{"compound": "gaseous Fe(NO)", "system": "name: nitrosyliron", "method": "ωB97M-V//ωB97X-D3(BJ)", "remark": "a ground state's spin is unsure; spin-contaminated", "Fe 4s AO contribution to the ionized MO (vertical ionization) [%]": 76, "N 2s AO contribution to the ionized MO (vertical ionization) [%]": 6, "contribution from outside the free atoms' occupied shells to the orbital emptied by vertical ionisation [%]": 15, "RMS radius of the orbital vacated by vertical ionization [Å]": 1.6}